First-principles data

According to DFT-PBE, BiSbO4 [Cmmm] (at 8 GPa) has a longest O bond length in the first coordination shell of 2.079 Å and a relative volume change of -5.095 %. According to DFT-PBEsol, TaNbO5 [P21/m] (at p = 8 GPa) has a unit-cell parameter a of 3.855 Å, a b of 3.782 Å, a unit cell dimension c of 12.78 Å, a calculated density of 6.304 g/cm^3, a mean nearest-neighbour distance of 1.872 Å and a smallest first-neighbour distance of niobium of 1.794 Å. At the DFT-r2SCAN level, ordered W0.5Mo0.5O3 [P4mm] shows a unit-cell parameter a of 5.296 Å, a calculated density of 5.544 g/cm^3 and a longest Mo bond length in the first coordination shell of 1.893 Å. At the DFT-PBE level, ordered AlAs0.25Sb0.75 [Cm] shows a calculated minimum direct band gap of 0.782 eV.